Computed values

| crystal | space group | theory | result |
|---|---|---|---|
| Mn1 N4 W1 Zn2 | I-42m | r2SCAN | magnetic moment 0.00 μ_B/atom |
| Br5 Li1 Np1 Tl1 | C2/c | r2SCAN+rVV10 shifted to the HSE06 gap | static refractive index n(0) 1.83; high-frequency dielectric constant ε<sub>∞</sub> 3.36; index of refraction at 589 nm 1.87; birefringence Δn at long wavelengths 0.057; birefringence Δn at 589 nm 0.060; Abbe no. 30 |
| Au6 Sc1 Y1 | Pmm2 | r2SCAN | shear elastic modulus 34.5 GPa; Young's modulus 94.5 GPa; Poisson's ratio 0.37; D<sub>calc</sub> 14.4 g cm⁻³; B 120 GPa; universal elastic anisotropy (A<sub>U</sub>) 0.54 |
| Au6 Ba2 Ga1 Si1 | Fm-3m | r2SCAN | main component V<sub>zz</sub> of the EFG tensor at Ba 0.00 ×10²¹ V/m²; main component V<sub>zz</sub> of the EFG tensor at Ga 0.00 ×10²¹ V/m²; main component V<sub>zz</sub> of the EFG tensor at Si 0.00 ×10²¹ V/m² |
| C6H14Mo2N2O8S4Zn | P21 | r2SCAN+rVV10 | formation energy relative to the convex hull 136 meV atom⁻¹; atomization energy per atom 4.47 eV/atom; D<sub>calc</sub> 2.53 g cm⁻³ |
| In1 Ir1 Mg1 Pt1 | F-43m | r2SCAN | calculated bandgap 0.00 eV |
| Ba1 Cu1 In1 Sn2 | Imm2 | r2SCAN | Im ε<sub>inter</sub> at ħω = 3 eV 14; Im ε<sub>inter</sub> at ħω = 5 eV 5.5 |
| Sc5NiIr4 | P4/mmm | r2SCAN | density of states at the Fermi level 0.31 per eV per atom |
| Cu2 Ga1 Mg1 | P6<sub>3</sub>/mmc | r2SCAN | elastic stiffness C11 194 GPa; elastic stiffness C12 82.6 GPa; elastic stiffness C13 42.6 GPa; elastic stiffness C33 163 GPa; elastic stiffness C44 56.6 GPa |
| Co1 Si1 Ta4 | I422 | r2SCAN | density of states at the Fermi energy including spin-orbit interaction 0.80 per eV per atom; cohesive energy with SOC 7.00 eV/atom |
| Al2 Pd2 Ti3 | R-3m | r2SCAN | Bader partial charge averaged over Ti sites 0.97 e; Bader partial charge averaged over Pd sites -2.09 e; Bader partial charge averaged over Al sites 0.64 e |
| As1 Bi1 La1 Y1 | R3m | r2SCAN+rVV10 | lightness in the CIE L*a*b* color space 65; CIE 1976 a* coordinate 1; b* (CIELAB color) -5; C* (CIELAB color) 5 |
| Hf1 Pt3 Sc2 | Immm | r2SCAN | shear elastic modulus 50.3 GPa; Young's modulus 136 GPa; Poisson's ratio 0.35; D<sub>calc</sub> 12.7 g cm⁻³; B 153 GPa; universal elastic anisotropy (A<sub>U</sub>) 0.48 |
| F12 Mn1 Mo2 | P-1 | HSE06 | calculated bandgap 2.34 eV |
| Hf4CoZn3 | P4/mmm | r2SCAN | lightness in the CIE L*a*b* color space 78; CIE 1976 a* coordinate 0.00; b* (CIELAB color) 4; C* (CIELAB color) 4 |
| EuZn2Si2O7 | Cmcm | r2SCAN | Bader partial charge averaged over Eu sites 1.69 e; Bader partial charge averaged over Zn sites 1.36 e; Bader partial charge averaged over Si sites 3.31 e; Bader partial charge averaged over O sites -1.57 e |
| Fe1 Ga12 Sc4 | Im-3m | r2SCAN | 4p orbital population per Ga atom (occupied states) 2.2; centroid of the occupied Ga 4p PDOS (E<sub>F</sub> = 0) -3.83 eV |
| Fr2SeBr4 | I4/mmm | r2SCAN+SOC | hole-band spin splitting 0.00 meV; valence-band linear Rashba/Dresselhaus spin-splitting coefficient 0.00 eV Å; spin splitting Δ<sub>CB</sub> 0.00 meV; spin-splitting coefficient α<sub>CB</sub> 0.00 eV Å |
| Ni4 P3 Sr1 | P4/mmm | r2SCAN | shear elastic modulus 43.0 GPa; Young's modulus 114 GPa; Poisson's ratio 0.33; D<sub>calc</sub> 5.76 g cm⁻³; B 108 GPa; universal elastic anisotropy (A<sub>U</sub>) 0.37 |
| Mo4 Nb5 Pd1 | P4/mmm | r2SCAN | enthalpy of formation -0.13 eV/atom |
| In2 O6 V1 Zn1 | P1 | r2SCAN+U | elastic stiffness C24 -23.4 GPa; elastic stiffness C25 17.8 GPa; elastic stiffness C26 -0.3 GPa; elastic stiffness C34 -10.1 GPa; elastic stiffness C35 23.3 GPa; elastic stiffness C36 -2.0 GPa |
| Al1 As1 Ba2 Bi1 | P2<sub>1</sub>/m | r2SCAN+rVV10 | ⟨ε<sub>2</sub>^inter⟩ (800–2500 nm) 5.5 |
| N2 Sc1 Ta1 | R3m | HSE06 | calculated smallest valence-to-conduction band separation at the same k-point 0.67 eV; calculated band gap with SOC 0.29 eV; calculated direct gap E<sub>g</sub>,dir with spin-orbit coupling included 0.52 eV |
| ZnInGaTeSe3 | P1 | HSE06 | calculated bandgap 1.99 eV |